Computed values

Calculations on CsLa2CAs [P4mm, #99] with PBE yield an E_form of -0.3 eV atom⁻¹.
Calculations on Cd6S4SeTe [P3m1, #156] with LDA yield an E_form of -0.6 eV atom⁻¹.
Calculations on LiScCoH5 [P4/nmm, #129] ((001) biaxial strain, ε = -3%) with PET-OMat-S (machine-learned potential) (remark: without LO-TO splitting) yield a highest phonon wavenumber at q = 0 (without LO–TO splitting) of 1832 cm⁻¹.
Calculations on LiHg6Cd [P4/mmm] with optB86b-vdW yield an electronic DOS in a window of about ±0.2 eV centered on the Fermi energy of 0.315 states/eV per atom.
With LDA, we obtain for a two-dimensional crystal of HfSSe (uniaxially strained by -0.8% along a shortest lattice vector) a frequency of the lowest Γ-point optical mode (negative values denote imaginary frequencies) of 51.53 cm⁻¹.
With PET-OMAD-S (machine-learned potential), we obtain for B3PAsSb [P3m1, #156] an isotropic shear modulus μ (Hill approximation) of 93.97 GPa, a Young's modulus (Voigt–Reuss–Hill average) of 227.4 GPa, a single-crystal elastic constant C11 of 263.5 GPa, a single-crystal elastic constant C12 of 66.94 GPa, a single-crystal elastic constant C13 of 55.58 GPa and a single-crystal elastic constant C33 of 292.2 GPa.
Calculations on Cu6SnSb [Pmm2, #25] with PBE yield a unit cell dimension a of 4.325 Å, a cell length b of 5.569 Å, a unit-cell edge length c of 4.926 Å, a density of 8.701 g/cm3 and an average nearest-neighbor distance of 2.645 Å.
Calculations on TiCu [R-3m, #166] with SevenNet-l3i5 (machine-learned potential) yield a frequency of the lowest Γ-point optical mode (negative values denote imaginary frequencies) of 108.9 cm⁻¹.
Calculations on magnesium oxide (MgO) [Fm-3m, #225] with PBEsol yield a Poisson's ratio (Hill) of 0.187, an isotropic aggregate V_P of 9.578 km/s, a transverse wave speed c_T in a polycrystalline solid of 5.945 km/s and a Debye temperature from elastic constants of 925.1 K. Measurements on MgO (Fm-3m) find a Poisson's ratio of 0.175 (cubic, polycrystal, 293 K), a longitudinal speed of sound of 9.699 km/s (rock salt, 298 K, Hill average from single-crystal constants, ultrasonic pulse), a transverse speed of sound of 6.014 km/s (rock salt, 300 K, Hill average of single-crystal constants, ultrasonic pulse) and a Debye temperature of 946 K (periclase, single crystal).
Calculations on L21 AlTaRu2 with PET-OMAD-S (machine-learned potential) yield a volume per atom of 14 Å³/atom.
Calculations on WMo3S6Se2 [Cm, #8] ((100) biaxial strain, ε = +3%) with r²SCAN+D3(BJ) yield a unit cell dimension a of 25.40 Å, a cell length b of 3.297 Å, a unit-cell edge length c of 5.707 Å, a density of 5.849 g/cm3, an average nearest-neighbor distance of 2.442 Å and a min. W–1NN distance of 2.419 Å.
With WC, we obtain for ZrNbN2 [I41/amd, #141] (+3% (001) biaxial strain, out-of-plane dimension fixed) a DOS at the Fermi level of 0.479 states/eV per atom.